Computed values

Q: What does HSE06 on r²SCAN geometries give for an In atom (neighbours O at 2.04, 2.06, 2.13, 2.17 and 2.27 Å; nearest metal Zn at 3.05 Å; 3.22 Å from the defect) at an O vacancy (charge +1; the missing O was bonded to 1 In and 2 Ga; nearest metals Ga at 1.8 Å, Ga at 2.0 Å, In at 2.5 Å, In at 3.2 Å and Ga at 3.7 Å) in a-InGaZnO$_{4}$ obtained at a quenching rate of 3 K ps⁻¹ (remark: not checked against measurements; a learned potential made the glass; this method's Ga and In couplings were 30 to 70% too small in two measured radicals; the isotropic part lacks core polarization; this form is never the stable one in HSE06)?
A: The isotropic hyperfine parameter a for In-115 is -37.6 MHz, the ¹¹⁵In HFCC (smallest-magnitude principal component) is -36.3 MHz, the ¹¹⁵In HFCC (intermediate-magnitude principal component) is -36.7 MHz and the principal value of A(¹¹⁵In) with the largest magnitude is -39.7 MHz.